Calculated properties

formula & system & method & remark & Mo 3d core-level shift (CLS) referenced to the ideal bulk crystal [eV] \\
\hline
2H-MoS$_{2}$ & $\mathrm{Re_{Mo}}$-$\mathrm{C_{S}}$ pair, 2H polytype, at the measured lattice, charge -1, atom: Mo with 1 C at 2.05 Å and 5 S at 2.41 to 2.42 Å, 2.1 Å from the defect & PBEsol ΔSCF on r2SCAN geometries & such values missed their lab check, which had only other elements & -0.55 \\